* P-on-S substitutional defect in suspended monolayer 2H-MoS$_2$ subjected to 2% equibiaxial tension: dielectric-dependent range-separated hybrid r2SCAN (remark: such values missed their lab check) transition level above valence band (+1/0) -0.02 eV, transition level below conduction band (+1/0) 2.26 eV, transition level relative to the vacuum level (+1/0) -6.53 eV, transition level above valence band (0/-1) 0.93 eV, transition level below conduction band (0/-1) 1.30 eV, transition level relative to the vacuum level (0/-1) -5.57 eV
* ferroelectric orthorhombic hafnium oxide, defect pair of Al substituting for Hf and Ti substituting for Hf, energetically preferred configuration in each charge state: DD-r2SCAN (remark: the pair may not be bound; its two charges lie on unlike sites or axes; not checked against measurements) transition level above valence band (-1/-2) 4.36 eV, pressure coefficient of the transition level's height above the valence band (-1/-2) 28 meV/GPa, pressure coefficient of the transition level's depth below the conduction band (-1/-2) -17 meV/GPa
* silicon-I, defect pair of a substitutional As atom and Cl in an interstitial position, net magnetization 1 μB (q = +1), 0 μB (q = 0), metastable geometry for q = 0: HSE (remark: one charge is never the lowest (negative U)) transition level above valence band (+1/0) 0.79 eV, transition level below conduction band (+1/0) 0.36 eV
* an extra W atom in hydrogenated amorphous silicon carbide (SiC:H) with 42% H, mean over cells' lowest sites: HSE06 on r2SCAN geometries (remark: not checked against measurements; the glass is a bond-switching model; charge or spin leaves the guest in some cells; inside a band) transition level above valence band (+3/+2) -0.54 eV
* Zn4SeS3 (space group P-43m), Ge on Zn's site, an ordered alloy: DD-RSH-CAM transition level above valence band (+2/0) 1.96 eV, transition level below conduction band (+2/0) 1.75 eV
* t-tellurium, As in an interstitial position: DD-RSH-CAM (remark: an unsure finite-size correction; a lower state may be missing; spin-orbit coupling matters here, and is left out; a charge may not be stable; this method missed its lab check) transition level above valence band (+3/+1) 0.00 eV, transition level below conduction band (+3/+1) 0.41 eV, transition level below conduction band (+1/0) 0.14 eV, transition level below conduction band (0/-1) 0.12 eV
* rhombohedral lanthanum aluminate, Si substituting for O: r2SCAN with HSE06 band edges (remark: r2SCAN misplaces the host's 4f levels; an unsure finite-size correction; a charge may not be stable; the host's gap may be too narrow) transition level above valence band (+4/+3) 3.20 eV, transition level below conduction band (+4/+3) 2.12 eV
* InAlP$_2$ (space group P$\bar{4}$m2, #115), B in an interstitial position: HSE (remark: a charge may not be stable; a lower state may be missing; this method missed its lab check) transition level above valence band (-1/-2) 2.26 eV, transition level below conduction band (-1/-2) 0.01 eV
* A-type lanthanum oxide, defect pair of Sr substituting for La and an O monovacancy, energetically preferred configuration in each charge state: r²SCAN (remark: not checked against measurements) transition level above valence band (0/-1) 3.69 eV, pressure coefficient of the transition level's height above the valence band (0/-1) 22 meV/GPa, pressure coefficient of the transition level's depth below the conduction band (0/-1) -21 meV/GPa
* zirconium silicate (ZrSiO$_4$) (space group I4$_1$/amd, #141), Si monovacancy, net magnetization 1 μB (q = -1), 0 μB (q = -2), metastable geometry for q = -1: r²SCAN (remark: one charge is never the lowest (negative U); this method missed its lab check) transition level above valence band (-1/-2) 2.07 eV, transition level below conduction band (-1/-2) 3.17 eV
* zinc telluride (ZnTe) (space group F$\bar{4}$3m, #216), Pt in an interstitial position: r2SCAN+rVV10 with HSE06 band edges (remark: a lower state may be missing; spin-orbit coupling matters here, and is left out; less sure for a partly filled d or f shell; a charge may not be stable) transition level above valence band (0/-1) 2.23 eV, transition level below conduction band (0/-1) 0.10 eV, transition level above valence band (-1/-2) 2.30 eV, transition level below conduction band (-1/-2) 0.03 eV
* diamond-cubic germanium (space group Fd$\bar{3}$m, #227), defect pair of a substitutional Ga atom and a substitutional In atom, μ$_{tot}$(q = 0) = 0 μB, μ$_{tot}$(q = -1) = 1 μB: HISS (remark: the pair isn't bound at some charges; this method missed its lab check) transition level above valence band (0/-1) 0.24 eV, transition level below conduction band (0/-1) 0.82 eV
* 4H-SiC (space group P63mc), O on C's site next to Sc on Si's site, on the hexagonal site of C and the quasi-cubic site of Si, net spin 1 μB at charge 0 and 0 μB at charge -1: HISS (remark: this method missed its lab check) transition level above valence band (0/-1) 2.97 eV, transition level below conduction band (0/-1) 0.71 eV
* O at an interstitial site in amorphous In-Ga-Zn oxide (In:Ga:Zn = 3:1:2 at. ratio), site hosting a peroxo group at defect charge 0, one O having Zn and In neighbors at 1.93 and 2.44 Å respectively, its partner three In at 2.27, 2.31 and 2.32 Å: HSE06 (relaxed in HSE06) (remark: a learned potential made the glass; not checked against measurements, and a related check on crystals missed; one site in one model; includes a lasting rearrangement of the glass) transition level above valence band (0/-2) 1.27 eV
* w-aluminum nitride, defect pair of Ca substituting for Al and an Al monovacancy, net magnetization 1 μB (q = -1), 2 μB (q = -2), metastable geometry for q = -1: r²SCAN (remark: may be a broken-symmetry spin state; the pair isn't bound at some charges; this method missed its lab check) transition level above valence band (-1/-2) 1.59 eV, transition level below conduction band (-1/-2) 3.31 eV
* cubic gallium arsenide, defect pair of Se substituting for As and an As monovacancy, μ$_{tot}$(q = +1) = 1 μB, μ$_{tot}$(q = 0) = 0 μB: DD-r2SCAN (remark: one charge is never the lowest (negative U)) transition level above valence band (+1/0) 0.40 eV, transition level below conduction band (+1/0) 0.95 eV
* wurtzite beryllium oxide (space group P6$_3$mc, #186), Bi substituting for Be: G0W0@r2SCAN + r2SCAN relaxation energies (remark: not converged with the cell's size; spin-orbit coupling matters here, and is left out; a charge may not be stable; an unsure finite-size correction; the host's gap may be too narrow; not checked against measurements) transition level above valence band (-4/-5) 10.13 eV
* rutile titanium dioxide (space group P4$_2$/mnm, #136), Mo substituting for Ti, net magnetization 2 μB (q = 0), 3 μB (q = -1), metastable geometry for q = 0: HSE (remark: depends on the cell's size) transition level above valence band (0/-1) 2.77 eV, transition level below conduction band (0/-1) 0.64 eV
* sapphire (alumina), defect pair of N substituting for O and Si substituting for Al, energetically preferred configuration in each charge state: HSE (remark: not checked against measurements) transition level above valence band (0/-2) 7.32 eV, pressure coefficient of the transition level's height above the valence band (0/-2) 42 meV/GPa, pressure coefficient of the transition level's depth below the conduction band (0/-2) 10 meV/GPa
* c-indium oxide, defect pair of an In monovacancy and F in an interstitial position, In site, CN = 6 (O), d$_{avg}$ = 2.19 Å, M = 1 μB (q = -1), 0 μB (q = -2): DD-r2SCAN (remark: one charge is never the lowest (negative U); the same atoms are lower as another defect; it has rearranged away from the named sites) transition level above valence band (-1/-2) 1.93 eV, transition level below conduction band (-1/-2) 1.59 eV
* Ga$_3$AlP$_4$ (space group P$\bar{4}$3m, #215), Zr substituting for Ga, atomically ordered alloy: DD-RSH-CAM (remark: less sure for a partly filled d or f shell; a charge may not be stable; this method missed its lab check) transition level above valence band (0/-1) 2.27 eV, transition level below conduction band (0/-1) 0.10 eV
* cubic scandium oxide (space group Ia$\bar{3}$, #206), Co in an interstitial position: G0W0@r2SCAN + r2SCAN relaxation energies (remark: a lower state may be missing; less sure for a partly filled d or f shell; a charge may not be stable; an unsure finite-size correction; the carriers may be the host's own; the host's gap may be too narrow; not converged with the cell's size; not checked against measurements) transition level above valence band (+4/+3) -0.19 eV
* wurtzite GaN (space group P63mc), Fe on Ga's site next to Si on Ga's site, in its lowest form at each charge: r²SCAN (remark: not checked against measurements) transition level above valence band (+1/0) 1.93 eV, pressure coefficient of the transition level's height above the valence band (+1/0) 7 meV/GPa, pressure coefficient of the transition level's depth below the conduction band (+1/0) 29 meV/GPa
* zinc blende SiGe, Tc substituting for Si, ordered phase of the alloy, minimum-energy defect configuration at each q: HSE (remark: not checked against measurements) transition level above valence band (0/-1) 0.43 eV, pressure coefficient of the transition level's height above the valence band (0/-1) -4 meV/GPa, pressure coefficient of the transition level's depth below the conduction band (0/-1) -13 meV/GPa